Relaxed structures from a DFT study of these cases:
- an O vacancy with added N near the interface of orthorhombic HfO2(100) on amorphous SiO2
- an O vacancy near the interface of orthorhombic HfO2(100) on amorphous SiO2

They can include metastable forms and reference structures, such as a clean host or a free molecule. Learned potentials proposed many of the starting structures, and made any amorphous part.

A periodic cell (Hf50NO173Si37, charge +5), relaxed in r2SCAN:
261
Lattice="11.2608 0 0 0.0512 11.2991 0 0 0 25.829" pbc="T T T"
O 11.104 10.245 0.026
O 6.665 1.079 0.107
O 2.827 6.018 0.114
O 4.9 7.656 0.189
O 9.229 1.877 0.255
O 0.285 6.741 0.294
O 7.2 8.836 0.269
O 4.818 4.118 0.41
O 2.406 10.908 0.353
Hf 1.053 4.922 0.822
Hf 2.403 1.825 0.88
Hf 9.046 4.087 0.871
Hf 3.503 9.263 0.98
Hf 11.21 8.565 1.125
Hf 4.58 5.875 1.197
Hf 6.764 10.688 1.195
Hf 5.864 2.766 1.298
Hf 10.396 0.603 1.384
Hf 8.166 7.365 1.357
O 8.715 10.681 1.75
O 4.205 1.577 1.783
O 10.838 3.68 1.798
O 6.509 6.167 1.849
O 1.812 8.413 1.861
O 0.915 1.084 2.438
O 7.652 3.315 2.381
O 2.007 3.388 2.401
O 5.321 10.06 2.401
O 9.866 7.892 2.519
O 3.238 5.574 2.632
O 8.831 5.572 2.554
O 4.126 7.901 2.63
O 10.977 10.172 2.649
O 6.463 1.009 2.696
O 0.706 6.099 2.946
O 5.281 3.929 3.048
O 7.459 8.569 3.022
O 2.997 10.671 3.036
O 9.744 1.608 3.102
Hf 4.577 0.502 3.545
Hf 0.247 2.83 3.528
Hf 2.375 7.286 3.527
Hf 6.995 5.081 3.565
Hf 9.197 9.653 3.633
Hf 7.901 1.803 3.944
Hf 3.399 4.04 3.928
Hf 10.238 6.268 3.939
Hf 5.598 8.55 3.914
Hf 1.236 10.83 3.919
O 3.448 1.936 4.461
O 10.276 4.204 4.5
O 5.777 6.478 4.483
O 1.238 8.732 4.507
O 8.046 11.043 4.534
O 0.484 1.28 5.014
O 7.259 3.547 5.03
O 9.508 8.066 5.026
O 5.018 10.31 5.032
O 2.716 5.795 5.08
O 1.634 3.536 5.182
O 8.394 5.802 5.194
O 10.622 10.336 5.22
O 6.115 1.29 5.281
O 3.913 8.037 5.282
O 4.622 4.232 5.712
O 0.121 6.494 5.734
O 6.892 8.786 5.716
O 2.406 11.018 5.739
O 9.091 2.007 5.763
Hf 2.267 1.781 6.181
Hf 9.061 4.062 6.19
Hf 4.543 6.284 6.19
Hf 11.29 8.59 6.169
Hf 6.811 10.843 6.203
Hf 10.299 0.612 6.524
Hf 1.336 5.105 6.55
Hf 8.069 7.386 6.514
Hf 5.844 2.871 6.557
Hf 3.623 9.631 6.563
O 6.362 6.23 7.143
O 4.089 1.757 7.178
O 10.86 3.957 7.161
O 1.848 8.53 7.168
O 8.601 10.793 7.2
O 0.789 1.137 7.594
O 9.818 7.936 7.635
O 7.601 3.438 7.69
O 3.101 5.638 7.657
O 5.393 10.2 7.687
O 8.755 5.662 7.833
O 10.978 10.139 7.766
O 6.491 1.162 7.921
O 1.961 3.365 7.864
O 4.204 7.958 7.953
O 3.055 10.78 8.347
O 5.253 3.96 8.393
O 0.717 6.235 8.376
O 7.472 8.505 8.394
O 9.71 1.746 8.462
Hf 4.685 0.668 8.82
Hf 0.144 2.906 8.838
Hf 6.948 5.181 8.819
Hf 2.376 7.404 8.783
Hf 9.175 9.674 8.803
Hf 1.181 10.827 9.021
Hf 3.421 4.017 9.167
Hf 10.122 6.418 9.153
Hf 5.667 8.668 9.233
Hf 7.863 1.938 9.257
O 5.717 6.578 9.76
O 1.294 8.754 9.836
O 3.504 1.978 9.896
O 10.346 4.387 9.889
O 8.238 11.213 10.031
O 0.503 1.25 10.126
O 2.734 5.801 10.219
O 9.567 8.111 10.249
O 10.66 10.331 10.269
O 5.007 10.461 10.325
O 7.289 3.706 10.378
O 8.33 5.951 10.409
O 1.602 3.544 10.536
O 6.145 1.448 10.552
O 3.928 8.164 10.762
O 2.245 10.995 10.894
O 4.618 4.239 11.012
O 6.891 8.937 11.017
O 9.064 2.217 11.203
O 0.149 6.644 11.219
Hf 4.495 6.241 11.308
Hf 2.194 1.644 11.406
Hf 10.132 0.568 11.471
Hf 9.039 4.28 11.477
Hf 11.259 8.718 11.453
Hf 6.755 10.961 11.559
Hf 1.35 5.2 11.7
Hf 3.589 9.859 11.802
Hf 8.024 7.481 11.859
Hf 5.996 3 12.035
O 6.123 6.309 12.439
O 0.364 1.615 12.547
O 10.937 4.175 12.612
O 1.844 8.91 12.611
O 8.453 10.878 12.701
O 3.474 0.747 12.81
O 9.592 8.384 12.785
O 10.793 10.439 12.83
O 8.766 5.784 12.947
O 2.813 6.154 12.888
O 6.105 1.17 13.035
O 5.191 10.234 13.046
O 1.987 3.457 13.224
O 7.618 3.681 13.182
Si 0.38 2.96 13.426
O 4.585 3.287 13.44
Si 9.42 9.835 13.544
Si 4.816 0.427 13.736
O 7.188 8.106 13.695
N 1.622 9.823 13.768
Si 6.174 6.93 13.997
Si 8.064 4.946 14.191
Si 3.291 3.49 14.343
O 4.64 7.211 14.416
Si 3.248 6.385 14.495
O 2.829 9.646 14.549
O 0.702 9.096 14.564
O 6.767 5.683 14.834
O 11.185 2.689 14.874
O 3.286 4.907 15.09
O 9.066 9.722 15.076
O 4.716 0.602 15.331
O 2.889 2.336 15.377
O 9.122 4.822 15.378
O 2.294 7.196 15.511
Si 1.923 8.737 15.652
O 0.522 0.28 16.018
Si 11.188 1.777 16.224
O 9.551 7.349 16.217
Si 4.095 1.774 16.34
O 5.107 3.042 16.445
O 9.621 1.599 16.533
Si 9.095 8.9 16.504
Si 9.548 5.774 16.669
O 10.964 5.146 17.132
O 1.62 9.391 17.055
O 0.71 2.702 17.279
O 7.543 2.977 17.265
O 7.659 9.002 17.264
O 10.284 9.665 17.295
Si 0.402 10.507 17.254
Si 6.076 3.466 17.699
O 3.61 1.361 17.818
Si 8.804 2.155 17.82
O 8.593 5.584 17.918
Si 11.192 3.855 18.122
O 6.096 5.043 18.069
O 0.462 0.151 18.545
O 8.32 0.872 18.636
O 9.804 3.157 18.617
Si 7.004 8.83 18.785
Si 7.333 5.742 18.902
O 5.57 2.607 18.962
O 5.405 9.012 19.096
O 7.242 7.304 19.195
Si 4.206 1.81 19.308
O 0.824 4.284 19.356
O 1.357 6.892 19.648
O 7.775 9.864 19.738
O 0.62 9.371 19.913
Si 8.462 11.294 19.985
O 4.58 0.482 20.108
Si 0.232 10.915 20.06
O 3.291 2.692 20.325
O 7.53 5.005 20.319
Si 1.239 5.443 20.369
O 3.096 8.766 20.439
Si 1.571 8.242 20.524
O 9.965 11.058 20.456
Si 4.706 8.783 20.57
O 2.687 5.141 20.987
O 1.038 0.467 21.095
O 7.724 0.844 21.138
O 5.139 4.334 21.085
O 5.191 7.412 21.287
Si 3.63 3.913 21.379
Si 6.631 4.605 21.607
O 0.179 5.537 21.593
O 5.179 9.907 21.649
Si 4.668 0.146 21.699
O 1.01 7.981 22.033
O 7.257 3.26 22.222
O 3.252 0.278 22.412
Si 7.153 1.668 22.362
Si 1.704 0.631 22.534
O 5.632 1.15 22.525
Si 0.407 6.646 22.75
O 6.514 5.752 22.754
Si 5.47 6.99 22.822
O 3.489 3.646 22.986
O 1.468 2.122 23.117
O 4.086 6.672 23.606
O 10.309 6.767 23.615
O 1.151 10.879 23.626
O 8.034 1.351 23.703
O 6.177 8.183 23.701
O 1.566 6.225 23.793
Si 2.597 2.836 24.06
Si 2.794 6.941 24.567
O 3.374 1.739 24.951
O 2.613 8.467 25.105
Si 7.869 1.897 25.181
Si 10.099 6.421 25.187
Si 5.851 8.67 25.176
Si 1.094 11.07 25.199
O 1.895 3.561 25.413
O 10.597 4.754 25.428
O 7.385 3.401 25.565
O 5.171 10.094 25.58
O 0.566 1.244 25.744
O 8.564 5.872 25.776
O 9.599 7.97 25.799

A periodic cell (Hf50NO173Si37, charge +4, net moment 1 μB), relaxed in r2SCAN:
261
Lattice="11.2608 0 0 0.0512 11.2991 0 0 0 25.829" pbc="T T T"
O 11.117 10.238 0.026
O 6.673 1.075 0.103
O 2.82 6.018 0.129
O 9.238 1.869 0.245
O 4.89 7.663 0.199
O 0.285 6.735 0.302
O 7.2 8.83 0.272
O 4.826 4.119 0.405
O 2.415 10.912 0.364
Hf 2.408 1.825 0.888
Hf 9.055 4.079 0.88
Hf 1.055 4.922 0.85
Hf 3.514 9.281 1.023
Hf 11.229 8.563 1.129
Hf 4.589 5.875 1.201
Hf 6.785 10.689 1.199
Hf 5.874 2.769 1.299
Hf 10.409 0.601 1.387
Hf 8.177 7.367 1.37
O 8.735 10.675 1.742
O 4.22 1.573 1.767
O 10.847 3.668 1.802
O 6.517 6.17 1.851
O 1.824 8.41 1.878
O 0.937 1.081 2.43
O 7.668 3.311 2.377
O 2.019 3.393 2.402
O 5.341 10.052 2.398
O 9.89 7.888 2.523
O 3.262 5.571 2.641
O 8.844 5.573 2.56
O 4.139 7.901 2.642
O 6.476 1.008 2.689
O 10.994 10.174 2.651
O 0.728 6.087 2.942
O 5.303 3.926 3.043
O 7.484 8.569 3.024
O 3.021 10.662 3.013
O 9.762 1.605 3.095
Hf 4.6 0.501 3.546
Hf 0.269 2.828 3.537
Hf 2.397 7.281 3.548
Hf 7.014 5.082 3.574
Hf 9.226 9.648 3.646
Hf 7.92 1.804 3.944
Hf 3.423 4.041 3.943
Hf 10.261 6.267 3.949
Hf 5.624 8.547 3.922
Hf 1.261 10.825 3.921
O 3.47 1.938 4.443
O 10.302 4.205 4.494
O 5.804 6.478 4.481
O 1.267 8.733 4.51
O 8.07 11.044 4.514
O 0.51 1.276 4.997
O 7.284 3.551 5.026
O 9.539 8.067 5.029
O 5.047 10.309 5.019
O 2.743 5.795 5.086
O 1.662 3.535 5.185
O 8.428 5.802 5.2
O 10.663 10.329 5.227
O 6.143 1.292 5.268
O 3.942 8.036 5.278
O 9.119 2.01 5.741
O 4.652 4.236 5.707
O 0.155 6.499 5.725
O 6.921 8.782 5.713
O 2.446 11.022 5.717
Hf 2.297 1.782 6.185
Hf 9.092 4.063 6.2
Hf 4.58 6.29 6.205
Hf 0.064 8.591 6.192
Hf 6.843 10.846 6.201
Hf 10.32 0.617 6.524
Hf 8.109 7.391 6.528
Hf 5.881 2.874 6.562
Hf 1.362 5.109 6.565
Hf 3.653 9.635 6.564
O 6.408 6.222 7.136
O 4.122 1.764 7.159
O 10.891 3.965 7.15
O 1.892 8.531 7.163
O 8.642 10.77 7.157
O 0.819 1.138 7.562
O 9.862 7.938 7.636
O 7.644 3.436 7.689
O 3.138 5.637 7.65
O 5.427 10.197 7.662
O 8.798 5.669 7.842
O 11.002 10.154 7.799
O 6.521 1.176 7.898
O 1.977 3.367 7.864
O 4.259 7.949 7.922
O 3.081 10.794 8.334
O 9.741 1.739 8.407
O 5.297 3.965 8.381
O 0.761 6.26 8.365
O 7.527 8.496 8.389
Hf 4.738 0.665 8.816
Hf 7.004 5.175 8.828
Hf 2.44 7.412 8.793
Hf 9.198 9.705 8.825
Hf 0.158 2.898 8.852
Hf 1.207 10.869 9.033
Hf 3.459 4.002 9.149
Hf 10.171 6.441 9.167
Hf 5.726 8.659 9.225
Hf 7.914 1.912 9.269
O 5.769 6.562 9.738
O 1.344 8.792 9.816
O 3.545 1.976 9.853
O 10.397 4.417 9.878
O 8.146 11.175 9.882
O 0.595 1.28 10.086
O 2.773 5.783 10.191
O 9.632 8.151 10.264
O 5.061 10.443 10.262
O 7.336 3.703 10.39
O 8.387 5.978 10.433
O 10.674 10.392 10.353
O 1.65 3.555 10.535
O 6.185 1.451 10.579
O 3.947 8.114 10.647
O 2.268 10.991 10.906
O 4.646 4.216 10.994
O 6.921 8.914 11.045
O 9.212 2.226 11.105
O 0.224 6.662 11.169
Hf 4.54 6.21 11.278
Hf 2.234 1.668 11.379
Hf 0.068 8.737 11.427
Hf 9.081 4.273 11.469
Hf 6.852 10.96 11.604
Hf 10.12 0.522 11.685
Hf 1.395 5.204 11.686
Hf 3.647 9.828 11.672
Hf 8.101 7.513 11.927
Hf 6.019 2.99 12.058
O 6.142 6.316 12.428
O 8.553 11.107 12.517
O 0.444 1.608 12.587
O 10.976 4.175 12.596
O 1.952 8.735 12.687
O 3.57 1.001 12.765
O 2.884 6.146 12.842
O 9.758 8.258 12.826
O 8.779 5.758 12.969
O 5.146 10.288 13.014
O 10.982 10.319 12.982
O 6.162 1.195 13.085
O 2.016 3.529 13.241
O 7.669 3.644 13.181
Si 0.431 2.979 13.43
N 2.327 9.884 13.383
O 4.66 3.417 13.489
Si 4.822 0.489 13.702
O 7.23 8.067 13.727
Si 6.178 6.914 13.99
Si 10.165 9.317 14.012
Si 8.06 4.92 14.196
Si 3.33 3.563 14.351
O 4.652 7.256 14.403
Si 3.253 6.438 14.458
O 2.432 9.781 14.678
O 6.736 5.639 14.814
O 0.087 8.558 14.82
O 11.162 2.698 14.857
O 3.286 4.979 15.107
O 9.019 9.639 15.079
O 4.671 0.625 15.306
O 2.883 2.401 15.367
O 9.077 4.826 15.425
O 2.228 7.26 15.365
Si 1.495 8.664 15.548
O 0.354 0.247 16.01
Si 11.101 1.781 16.198
Si 4.066 1.792 16.323
O 9.376 7.338 16.373
O 9.529 1.664 16.495
O 5.076 3.062 16.462
Si 8.951 8.912 16.566
Si 9.466 5.753 16.741
O 1.397 9.334 16.989
O 10.899 5.139 17.183
O 0.642 2.676 17.269
O 7.492 3.009 17.304
O 7.492 9.062 17.266
Si 0.255 10.489 17.272
O 10.094 9.719 17.394
Si 6.023 3.49 17.723
O 3.581 1.367 17.803
Si 8.746 2.159 17.822
O 8.543 5.496 18.005
Si 11.141 3.823 18.138
O 6.028 5.062 18.119
O 0.4 0.142 18.549
O 8.272 0.848 18.602
O 9.767 3.111 18.652
Si 6.893 8.844 18.795
Si 7.274 5.749 18.949
O 5.526 2.617 18.979
O 5.298 8.974 19.117
O 7.215 7.325 19.18
Si 4.169 1.802 19.299
O 0.784 4.237 19.373
O 1.262 6.861 19.655
O 7.636 9.895 19.758
O 0.58 9.363 19.907
Si 8.395 11.293 19.966
O 4.566 0.474 20.091
Si 0.165 10.899 20.06
O 3.251 2.675 20.325
O 7.471 5.045 20.381
Si 1.191 5.409 20.375
O 9.888 10.992 20.433
Si 1.49 8.21 20.528
O 3.023 8.701 20.479
Si 4.628 8.749 20.599
O 2.659 5.136 20.958
O 0.937 0.462 21.113
O 7.719 0.906 21.11
O 5.097 4.321 21.107
O 5.167 7.396 21.31
Si 3.585 3.901 21.375
O 0.162 5.486 21.627
Si 4.626 0.144 21.684
Si 6.576 4.606 21.654
O 5.083 9.89 21.665
O 0.914 7.964 22.029
O 7.204 3.261 22.263
O 3.203 0.341 22.361
Si 7.129 1.664 22.367
Si 1.65 0.645 22.529
O 5.62 1.11 22.52
O 6.456 5.738 22.811
Si 0.37 6.618 22.766
Si 5.436 6.995 22.852
O 3.427 3.645 22.979
O 1.405 2.131 23.124
O 4.048 6.695 23.626
O 10.273 6.737 23.626
O 1.158 10.872 23.631
O 8.024 1.34 23.696
O 6.158 8.191 23.71
O 1.545 6.243 23.805
Si 2.549 2.832 24.062
Si 2.764 6.958 24.597
O 3.338 1.728 24.93
O 2.585 8.48 25.137
Si 7.876 1.892 25.177
Si 10.094 6.413 25.206
Si 5.844 8.675 25.191
Si 1.108 11.064 25.206
O 1.884 3.562 25.425
O 10.601 4.75 25.442
O 7.396 3.397 25.561
O 5.172 10.101 25.59
O 0.572 1.239 25.742
O 8.564 5.866 25.79
O 9.605 7.967 25.808

A periodic cell (Hf50NO173Si37, charge +5), relaxed in HSE06:
261
Lattice="11.2608 0 0 0.0512 11.2991 0 0 0 25.829" pbc="T T T"
O 11.126 10.233 0.029
O 6.686 1.072 0.106
O 2.817 6.015 0.114
O 9.243 1.87 0.237
O 4.891 7.668 0.198
O 0.281 6.732 0.293
O 7.2 8.829 0.264
O 4.837 4.12 0.406
O 2.419 10.914 0.364
Hf 1.052 4.92 0.833
Hf 2.409 1.818 0.876
Hf 9.058 4.075 0.87
Hf 3.516 9.277 1.017
Hf 11.228 8.554 1.123
Hf 4.587 5.874 1.183
Hf 6.785 10.683 1.196
Hf 5.881 2.766 1.292
Hf 10.41 0.593 1.377
Hf 8.172 7.363 1.363
O 8.736 10.677 1.745
O 4.219 1.584 1.768
O 10.847 3.689 1.805
O 6.508 6.175 1.856
O 1.822 8.42 1.882
O 0.93 1.083 2.428
O 7.668 3.317 2.376
O 2.017 3.391 2.399
O 5.342 10.061 2.405
O 9.882 7.891 2.519
O 3.264 5.574 2.631
O 8.835 5.58 2.561
O 4.133 7.911 2.65
O 10.994 10.172 2.648
O 6.477 1.013 2.683
O 0.726 6.105 2.937
O 5.306 3.927 3.042
O 7.481 8.58 3.014
O 3.021 10.677 3.017
O 9.766 1.613 3.084
Hf 4.598 0.504 3.533
Hf 0.267 2.825 3.522
Hf 2.387 7.277 3.532
Hf 7.009 5.08 3.562
Hf 9.222 9.648 3.631
Hf 7.924 1.805 3.933
Hf 3.424 4.038 3.924
Hf 10.256 6.268 3.939
Hf 5.622 8.551 3.919
Hf 1.262 10.824 3.914
O 3.479 1.944 4.449
O 10.316 4.215 4.498
O 5.817 6.487 4.49
O 1.285 8.742 4.519
O 8.079 11.054 4.513
O 0.523 1.278 4.999
O 7.297 3.553 5.024
O 9.546 8.068 5.023
O 5.052 10.318 5.023
O 2.755 5.797 5.079
O 1.669 3.538 5.181
O 8.435 5.803 5.201
O 10.667 10.332 5.221
O 6.155 1.3 5.266
O 3.966 8.043 5.308
O 9.133 2.018 5.733
O 4.661 4.242 5.698
O 0.166 6.509 5.717
O 6.935 8.797 5.703
O 2.453 11.029 5.727
Hf 2.301 1.783 6.172
Hf 9.1 4.059 6.185
Hf 4.586 6.278 6.188
Hf 0.064 8.592 6.174
Hf 6.846 10.85 6.181
Hf 10.336 0.622 6.51
Hf 5.891 2.882 6.547
Hf 1.366 5.11 6.547
Hf 8.107 7.393 6.51
Hf 3.657 9.641 6.569
O 4.126 1.785 7.163
O 10.895 3.983 7.159
O 6.401 6.249 7.152
O 1.883 8.561 7.181
O 8.648 10.795 7.152
O 0.827 1.147 7.571
O 9.854 7.948 7.626
O 7.644 3.453 7.687
O 3.133 5.657 7.655
O 5.43 10.218 7.665
O 8.785 5.677 7.838
O 11.012 10.164 7.792
O 6.529 1.198 7.893
O 1.986 3.383 7.868
O 4.241 7.988 7.975
O 9.757 1.754 8.402
O 5.297 3.984 8.378
O 0.753 6.272 8.356
O 7.528 8.52 8.379
O 3.092 10.81 8.365
Hf 4.744 0.694 8.787
Hf 0.168 2.9 8.837
Hf 6.993 5.184 8.822
Hf 2.414 7.418 8.774
Hf 9.195 9.724 8.788
Hf 1.213 10.865 9.037
Hf 10.157 6.423 9.139
Hf 3.462 4.023 9.151
Hf 5.742 8.678 9.223
Hf 7.927 1.927 9.254
O 5.782 6.596 9.761
O 3.569 1.986 9.88
O 10.419 4.427 9.886
O 1.359 8.79 9.863
O 8.168 11.194 9.882
O 0.631 1.286 10.094
O 2.78 5.817 10.21
O 9.631 8.154 10.238
O 10.666 10.407 10.321
O 5.11 10.493 10.264
O 7.361 3.714 10.385
O 8.399 5.983 10.437
O 1.677 3.564 10.542
O 6.227 1.475 10.584
O 3.995 8.18 10.748
O 4.665 4.253 10.99
O 2.238 10.97 10.977
O 9.24 2.228 11.098
O 6.948 8.944 11.05
O 0.226 6.665 11.187
Hf 4.54 6.247 11.28
Hf 2.249 1.675 11.382
Hf 11.231 8.715 11.359
Hf 9.095 4.278 11.469
Hf 6.929 10.992 11.604
Hf 10.159 0.539 11.67
Hf 1.392 5.202 11.69
Hf 3.767 9.947 11.652
Hf 8.052 7.496 11.944
Hf 6.034 3.011 12.032
O 6.132 6.314 12.45
O 8.623 11.11 12.532
O 0.464 1.595 12.598
O 10.99 4.165 12.606
O 3.607 0.875 12.736
O 9.72 8.25 12.814
O 2.857 6.163 12.874
O 2.08 8.745 12.928
O 11.042 10.244 12.95
O 8.778 5.754 12.972
O 5.256 10.297 13.028
O 6.207 1.223 13.075
O 2.021 3.5 13.243
O 7.678 3.647 13.167
Si 0.436 2.967 13.441
O 4.631 3.359 13.457
N 2.588 9.674 13.565
Si 4.896 0.497 13.703
O 7.215 8.042 13.756
Si 6.171 6.888 14.02
Si 10.161 9.297 13.99
Si 8.063 4.91 14.196
Si 3.333 3.527 14.353
O 4.645 7.225 14.439
Si 3.253 6.402 14.485
O 6.728 5.604 14.815
O 0.078 8.505 14.802
O 2.397 9.787 14.773
O 11.157 2.663 14.855
O 3.277 4.942 15.112
O 9.034 9.629 15.066
O 4.705 0.618 15.298
O 2.893 2.357 15.356
O 9.075 4.832 15.424
O 2.252 7.257 15.406
Si 1.404 8.57 15.649
O 0.346 0.23 16.038
Si 11.09 1.769 16.212
Si 4.085 1.777 16.322
O 5.073 3.059 16.442
O 9.365 7.338 16.373
O 9.521 1.647 16.498
Si 8.918 8.905 16.557
Si 9.454 5.753 16.747
O 1.324 9.307 17.037
O 10.891 5.145 17.177
O 7.455 9.054 17.24
O 0.628 2.682 17.263
O 7.481 2.989 17.291
Si 0.196 10.494 17.309
O 10.046 9.717 17.393
Si 6.02 3.491 17.707
O 3.596 1.349 17.792
Si 8.735 2.152 17.821
O 8.535 5.498 18.007
Si 11.125 3.828 18.134
O 6.029 5.062 18.091
O 0.332 0.152 18.573
O 8.283 0.846 18.614
O 9.751 3.118 18.632
Si 6.856 8.842 18.776
Si 7.258 5.751 18.942
O 5.512 2.63 18.959
O 5.264 8.958 19.102
O 7.196 7.327 19.154
Si 4.168 1.805 19.29
O 0.757 4.237 19.372
O 1.227 6.854 19.643
O 7.585 9.904 19.729
O 0.58 9.366 19.88
Si 8.369 11.28 19.972
O 4.577 0.487 20.084
Si 0.122 10.882 20.084
O 3.24 2.678 20.298
O 7.441 5.051 20.373
Si 1.17 5.406 20.372
Si 1.464 8.201 20.514
O 3.001 8.668 20.462
O 9.845 10.923 20.453
Si 4.6 8.738 20.589
O 2.643 5.132 20.932
O 0.88 0.45 21.136
O 7.711 0.905 21.11
O 5.076 4.317 21.111
O 5.157 7.401 21.308
Si 3.562 3.898 21.357
Si 6.554 4.604 21.65
O 0.155 5.483 21.63
O 5.035 9.887 21.65
Si 4.61 0.146 21.674
O 0.872 7.97 22.006
O 3.179 0.371 22.323
O 7.179 3.255 22.251
Si 7.115 1.66 22.363
Si 1.627 0.641 22.531
O 5.615 1.086 22.52
O 6.441 5.739 22.802
Si 0.353 6.627 22.758
Si 5.43 7 22.847
O 3.382 3.634 22.955
O 1.369 2.117 23.134
O 4.048 6.708 23.628
O 10.262 6.733 23.625
O 1.175 10.856 23.636
O 8.016 1.347 23.69
O 6.153 8.195 23.705
O 1.539 6.278 23.791
Si 2.523 2.823 24.05
Si 2.761 6.967 24.591
O 3.322 1.728 24.917
O 2.588 8.481 25.147
Si 7.88 1.89 25.172
Si 10.091 6.41 25.202
Si 5.845 8.675 25.185
Si 1.115 11.057 25.206
O 1.873 3.554 25.419
O 10.597 4.752 25.438
O 7.398 3.389 25.564
O 5.177 10.098 25.598
O 0.573 1.227 25.742
O 8.566 5.863 25.794
O 9.603 7.96 25.808
